Computed values

crystal  symmetry  system  method  net magnetic moment of the simulation cell (spin only) [μ_B]  highest spin moment of any atom [μ_B]
KAgRuCl6  P312  neutral Ag interstitial, 27-atom cell  GGA-PBEsol  5  0.947